DFT results

Crystal & Space group & System & Functional & Remark & E$_f$ [eV] \\
\hline
PtLa$_4$SeS$_2$ & P2/m & neutral vacant S site ($\mathrm{Va_{S}}$) (site 1 of 2), 32-site supercell, all Δμ = 0 relative to the elemental phases & HSE06 hybrid DFT & doubtful: it includes the strain energy of another functional's geometry & 5.1 \\
AlPd$_{12}$Mg$_3$ & P4/mmm & neutral Al-on-Mg antisite defect ($\mathrm{Al_{Mg}}$) (site 2 of 2), 32-site supercell, all Δμ = 0 relative to the elemental phases & PET-OMat-S (machine-learned potential) & - & -0.5 \\
Ca2MgNi2 & P4/mbm & neutral Ni vacancy, 30-atom cell, from the pure elements & r2SCAN meta-GGA & - & 0.1 \\
Ag$_2$BaGeSeTe$_3$ & P1 & neutral vacant Ag site ($\mathrm{Va_{Ag}}$) (site 1 of 2), 32-site supercell, all Δμ = 0 relative to the elemental phases & r2SCAN meta-GGA & doubtful: it includes the strain energy of another functional's geometry & 0.2 \\
CuTi$_5$Sb$_2$ & C2/c & neutral vacant Ti site ($\mathrm{Va_{Ti}}$) (15-fold site), 32-site supercell, all Δμ = 0 relative to the elemental phases & DFT-LDA & doubtful: it includes the strain energy of another functional's geometry & 2.2 \\
CdHg2Zn3Te6 & Cm & neutral Zn vacancy (site 1 of 3), 36-atom cell, from the pure elements & PET-OMAD-S+D3(BJ) (machine-learned potential) & - & 1.7 \\
BiSeBr & - & neutral vacant Br site ($\mathrm{Va_{Br}}$) in a sheet, 36-site supercell, all Δμ = 0 relative to the elemental phases & HSE06 hybrid DFT & - & 2.1 \\
Lu$_2$CaO$_4$ & Fd$\bar{3}$m & neutral vacant Lu site ($\mathrm{Va_{Lu}}$), 28-site supercell, all Δμ = 0 relative to the elemental phases & DFT-LDA & doubtful: it includes the strain energy of another functional's geometry & 13.4 \\
TaFeMn$_2$O$_6$ & R3 & neutral Mn-on-Fe antisite defect ($\mathrm{Mn_{Fe}}$), 40-site supercell, all Δμ = 0 relative to the elemental phases & LAK & doubtful: it includes the strain energy of another functional's geometry & -0.4 \\
Y$_4$GeBi$_2$Te & P2/m & neutral Bi-on-Te antisite defect ($\mathrm{Bi_{Te}}$), 32-site supercell, all Δμ = 0 relative to the elemental phases & PET-OMAD-S (machine-learned potential) & - & 1.3 \\
CuInTe2 & R3m & neutral Cu-on-In antisite, 28-atom cell, from the pure elements & r2SCAN meta-GGA & - & 0.5 \\
Hf2TaSSe5 & P3m1 & neutral Se vacancy (site 5 of 5), 36-atom cell, from the pure elements & r²SCAN+D3(BJ) & - & 4.1 \\